Hf5TaAg2 (#115) | BEEF-vdW | density of states within about 0.4 eV of the Fermi level: 0.960 states/eV per atom
PdPt3Se8 (#148) | GGA-PBEsol | density of states within about 0.4 eV of the Fermi level: 0.586 states/eV per atom | shear modulus (Hill average): 34.52 GPa | Young's modulus (Hill average): 94.70 GPa | highest zone-centre vibration of the computed cell: 208.4 cm⁻¹ | energy of mixing from PdSe2 and PtSe2 in the Pbca structure: -0.660 meV/atom | Poisson's ratio (Hill average): 0.372
Ni2As (Fm-3m) | LDA | density of states within about 0.4 eV of the Fermi level: 0.803 states/eV per atom
Mg11AuZn2Ga2 (#1), small pair separation | GGA-PBEsol | density of states within about 0.4 eV of the Fermi level: 0.373 states/eV per atom
Y3Ir2Ga9 (C2/m) | HSE | density of states within about 0.4 eV of the Fermi level: 0.197 states/eV per atom
Nb8SnAu3C4 (Imm2) | r²SCAN | density of states within about 0.4 eV of the Fermi level: 0.440 states/eV per atom | energy of mixing from Nb2AuC and Nb2SnC in the P63/mmc structure: -26.00 meV/atom
L12 NbRu3 (Pm-3m), Co substituting for Ru, 16.7% Co | LAK | density of states within about 0.4 eV of the Fermi level: 1.113 states/eV per atom
SrPt2O6 (#162) | SG4 | density of states within about 0.4 eV of the Fermi level: 0.803 states/eV per atom
Nb14VSn (#123), Mo(Nb) (site 3 of 5), substitution level 1/28 | HSE | density of states within about 0.4 eV of the Fermi level: 0.891 states/eV per atom
Ta3W3C2N4 (#156), V(N)^{0} (site 1 of 4), 48 atoms per supercell | MVS | density of states within about 0.4 eV of the Fermi level: 0.202 states/eV per atom
La2Ni4AlP3 (#115), Zn(Al), substitution level 1/4 | HSE | density of states within about 0.4 eV of the Fermi level: 0.367 states/eV per atom
ordered GaP0.25Sb0.75 (#215) | GGA-PBEsol | density of states within about 0.4 eV of the Fermi level: 0.059 states/eV per atom | shear modulus (Hill average): 34.12 GPa | Young's modulus (Hill average): 85.48 GPa | elastic constant C11: 90.38 GPa | elastic constant C12: 41.14 GPa | elastic constant C44: 42.47 GPa
RhPtCu6 (#123) | GGA-PBEsol | density of states within about 0.4 eV of the Fermi level: 0.700 states/eV per atom
Hf3Si2 (#127) | AM05 | density of states within about 0.4 eV of the Fermi level: 0.666 states/eV per atom
UNi4Zn (#216), Cu(Zn), substitution level 1/4 | HSE | density of states within about 0.4 eV of the Fermi level: 0.670 states/eV per atom
B2 CoGa (Pm-3m) | r²SCAN | density of states within about 0.4 eV of the Fermi level: 0.589 states/eV per atom
RuNi5 (#38) | HSE | density of states within about 0.4 eV of the Fermi level: 0.361 states/eV per atom | spin polarisation near the Fermi level: -31.02 % | largest spin moment on one atom: 1.782 μB
BaSrLa8Mg2 (I4/mmm) | GGA-PBEsol | density of states within about 0.4 eV of the Fermi level: 1.314 states/eV per atom | highest zone-centre vibration of the computed cell: 194.4 cm⁻¹ | energy of mixing from SrLa4Mg and BaLa4Mg in the P4/mmm structure: 0.985 meV/atom
La7YCo3 (P3), neutral La vacancy (site 2 of 3), 33-atom cell | GGA-PBEsol | density of states within about 0.4 eV of the Fermi level: 1.159 states/eV per atom
V3Au2 (I4/mmm), neutral V vacancy (8-fold site), 25-atom cell | rVV10 | density of states within about 0.4 eV of the Fermi level: 0.923 states/eV per atom
Sr2TiPd3As4 (#115), Sr(Ti)^{0}, 40 atoms per supercell | vdW-DF3-opt2 | density of states within about 0.4 eV of the Fermi level: 0.367 states/eV per atom
Zr3Co4Ge4 (#12), Fe(Co), substitution level 1/12 | GGA-PBEsol (remark: doubtful: it relaxed to a cell whose proportions differ from the given one's by over 8%) | density of states within about 0.4 eV of the Fermi level: 0.764 states/eV per atom | spin polarisation near the Fermi level: -5.77 % | net spin moment of the cell: 1.581 μB | largest spin moment on one atom: 1.008 μB
Ti4ZnInN2 (#187), Zn(In)^{0}, 32 atoms per supercell | r²SCAN | density of states within about 0.4 eV of the Fermi level: 0.449 states/eV per atom
WC-type MoN (P-6m2), Br substituting for N, 3.7% Br | GGA-PBEsol | density of states within about 0.4 eV of the Fermi level: 0.572 states/eV per atom